DFT results

Q: What does GGA-PBEsol give for VN (F-43m)?
A: The mean density of states in a window of roughly ±0.2 eV centred on E_F is 0.976 states/eV per atom, the ⟨v_F⟩ is 2.442 10⁵ m/s and the total energy with respect to the NaCl-type structure is 206.0 meV per atom.

Q: What does GGA-PBEsol give for an ultrathin sheet of NbSnS4 (in-plane uniaxial ε = +0.75%, ⊥ shortest lattice translation)?
A: The mean density of states in a window of roughly ±0.2 eV centred on E_F is 0.452 states/eV per atom, the E(ε) − E(0) is 0.420 meV per atom and the 2D uniaxial stress σ (positive in tension) is 0.517 N/m.

Task: estimate the GGA-PBE result for FeNiBP (Pm) (at 6 gigapascals).
Answer: mean density of states in a window of roughly ±0.2 eV centred on E_F 0.539 states/eV per atom

Task: estimate the r²SCAN result for Hf4NbN5 (I4/mmm).
Answer: mean density of states in a window of roughly ±0.2 eV centred on E_F 0.278 states/eV per atom

Q: What does optB88-vdW give for rutile-type WO2 ((110) in-plane biaxial strain of -1%)?
A: The mean density of states in a window of roughly ±0.2 eV centred on E_F is 0.235 states/eV per atom.

Measurements on FeCl2 (hexagonal, R-3m) find an ordered moment of 4.4 μB (for Fe, neutron diffraction).
Task: estimate the r²SCAN result for 1T-FeCl2 (P-3m1).
Answer: mean density of states in a window of roughly ±0.2 eV centred on E_F 0.666 states/eV per atom, ⟨v_F⟩ 1.728 10⁵ m/s, degree of spin polarisation around E_F -100 % and maximum local spin moment 3.599 Bohr magnetons

Task: estimate the GGA-PBE result for TiIrCo2Si4 (Pm) (at 4 gigapascals).
Answer: mean density of states in a window of roughly ±0.2 eV centred on E_F 0.692 states/eV per atom

Q: What does GGA-PBEsol give for W4Mo3 (Fmm2) (under uniaxial strain of +2% in the [010] direction, other dimensions fixed)?
A: The mean density of states in a window of roughly ±0.2 eV centred on E_F is 0.519 states/eV per atom, the E(ε) − E(0) is 9.088 meV per atom and the uniaxial stress (+ tensile, − compressive) is 9.553 GPa.

Task: estimate the GGA-PBEsol result for HfZrSiGe (Pm) ((001) biaxial strain, ε_∥ = +2%, ε_⊥ = 0).
Answer: mean density of states in a window of roughly ±0.2 eV centred on E_F 0.311 states/eV per atom, E(ε) − E(0) 13.83 meV per atom and mean in-plane normal stress in the tension-positive convention 6.301 GPa

Task: estimate the vdW-DF-C09 result for Bi2RuAlO6 (P4/mmm) (at 8 GPa).
Answer: mean density of states in a window of roughly ±0.2 eV centred on E_F 0.436 states/eV per atom, degree of spin polarisation around E_F -0.86 % and maximum local spin moment 0.315 Bohr magnetons

Task: estimate the r2SCAN+rVV10 result for Ta2V3CN4 (Cm) (using the Ta2Nb3CN4 cell parameters).
Answer: mean density of states in a window of roughly ±0.2 eV centred on E_F 0.490 states/eV per atom

Task: estimate the PBE+D3(BJ) result for ZrWS4 (P-6m2) ((0001) biaxial strain, ε_∥ = +2%, ε_⊥ = 0) (remark: doubtful: the average over energy may be far from the value at the Fermi level itself, and can even change the other way).
Answer: mean density of states in a window of roughly ±0.2 eV centred on E_F 0.202 states/eV per atom

Task: estimate the GGA-PBEsol result for NbMoN2 (P-6m2) (at 10 gigapascals).
Answer: mean density of states in a window of roughly ±0.2 eV centred on E_F 0.360 states/eV per atom

Q: What does AM05 give for CrTiCN (R3m) (using the VTiCN cell parameters)?
A: The mean density of states in a window of roughly ±0.2 eV centred on E_F is 0.812 states/eV per atom, the ⟨v_F⟩ is 2.044 10⁵ m/s, the degree of spin polarisation around E_F is 43.34 % and the maximum local spin moment is 1.385 Bohr magnetons.

Task: estimate the GGA-PBEsol result for VO2(R) (remark: doubtful).
Answer: mean density of states in a window of roughly ±0.2 eV centred on E_F 0.808 states/eV per atom

Q: What does GGA-PBEsol give for Fe2Co3Au3 (P-4m2)?
A: The mean density of states in a window of roughly ±0.2 eV centred on E_F is 0.843 states/eV per atom, the degree of spin polarisation around E_F is -64.03 % and the maximum local spin moment is 2.982 Bohr magnetons.